## ordered RuGe0.5Si0.5 (space group P21)
PBEsol results
formation energy: -0.49 eV/atom

## Ru2CoNiSi8 (space group R3m)
SevenNet-l3i5 (machine-learned potential) results
formation energy: -0.41 eV/atom

## SeS2 (space group C2), P1 order with 33% unlike pairs
PET-OMAD-S+D3(BJ) (machine-learned potential) results
remark: doubtful: it relaxed to a cell whose proportions differ from the given one's by over 8%
formation energy: -0.09 eV/atom

## GaAlAsSb (space group P3m1)
LDA results
formation energy: -0.27 eV/atom

## cubic Y2O3
MACE-MPA-0 (machine-learned potential) results
formation energy: -3.71 eV/atom
lab value: formation enthalpy -440 kcal/mol, or -3.82 eV/atom (298 K)

## ordered Pd2Ge0.5Si0.5 (space group P-6m2)
PBEsol results
formation energy: -0.50 eV/atom

## WTiSi2 (space group Pmc21)
PBEsol results
formation energy: -0.45 eV/atom

## ordered Mg0.8Hg0.2Te (space group Imm2)
LDA results
remark: doubtful: the cell isn't fully relaxed
formation energy: -0.68 eV/atom

## FeCS3 (space group R-3c)
revTPSS results
remark: doubtful: it includes the strain energy of another functional's geometry
formation energy: 0.07 eV/atom

## CuSe (space group P4/nmm)
r²SCAN results
remark: doubtful: it includes the strain energy of another functional's geometry
formation energy: -0.12 eV/atom
lab value: CuSe (P63/mmc): formation enthalpy -39.5 kJ/mol (298 K)

## Sn3SSe2 (space group Immm)
PET-OMat-S (machine-learned potential) results
formation energy: -0.43 eV/atom

## W2TiReS8 (space group P3m1)
SevenNet-l3i5 (machine-learned potential) results
remark: doubtful: it includes the strain energy of another functional's geometry
formation energy: -0.75 eV/atom

## Sn3N4 (space group I-43d)
PBEsol results
remark: doubtful
formation energy: 0.23 eV/atom

## ordered Mg0.2Hg0.8Te (space group I-4m2)
PET-OMat-S (machine-learned potential) results
formation energy: -0.30 eV/atom

## GaSbPAs (space group R3m)
PBEsol results
formation energy: 0.04 eV/atom

## MnSiO3 (space group R-3)
PBEsol results
formation energy: -2.23 eV/atom
lab value: MnSiO3 (rhodonite, P-1): formation enthalpy -1319 kJ/mol, or -2.734 eV/atom (298.15 K)

## CuHfTiBi3 (space group Pmm2)
PBE results
remark: doubtful: it includes the strain energy of another functional's geometry
formation energy: -0.03 eV/atom

## InBN2 (space group P3m1)
PBE results
formation energy: 0.19 eV/atom

## PtP2 (space group C2/c)
PBE results
remark: doubtful: it includes the strain energy of another functional's geometry
formation energy: -0.61 eV/atom

## Li2SnMoO6 (space group R3)
r²SCAN results
remark: doubtful: it includes the strain energy of another functional's geometry
formation energy: -2.03 eV/atom

## Hf3Nb2C5 (space group I4/mmm)
WC results
remark: doubtful: it includes the strain energy of another functional's geometry
formation energy: -0.86 eV/atom

## AgAlTe2 (space group R-3m)
PBEsol results
remark: doubtful: it includes the strain energy of another functional's geometry
formation energy: -0.20 eV/atom

## Cd5Se4Te (space group I-4m2)
r²SCAN+rVV10 results
formation energy: -0.66 eV/atom

## GeBiSbTe4 (space group R3m)
LDA results
formation energy: -0.12 eV/atom

## GeBi2Sb2Te7 (space group P3m1)
r²SCAN results
remark: doubtful: it includes the strain energy of another functional's geometry
formation energy: -0.16 eV/atom

## epsilon-InSe
r²SCAN+D4 results
remark: doubtful: it includes the strain energy of another functional's geometry
formation energy: -0.66 eV/atom
lab value: InSe (phase not stated): formation enthalpy -28 kcal/mol, or -0.607 eV/atom (298 K)

## TaNbAsP (space group Cm)
PET-OMAD-S (machine-learned potential) results
formation energy: -0.87 eV/atom

## ordered Hf0.25Zr0.75O2 (space group Amm2)
PBE results
formation energy: -3.45 eV/atom

## Gd5Ga3B (space group P63/mcm)
PBE+U results
formation energy: -0.35 eV/atom

## La3Ta2N3O4 (space group I-4m2)
MACE-MPA-0 (machine-learned potential) results
formation energy: -2.43 eV/atom

## Pb6SnS7 (space group R-3)
PBE results
formation energy: -0.62 eV/atom

## ErMn3CoC (space group P6/mmm)
PBE results
formation energy: -0.08 eV/atom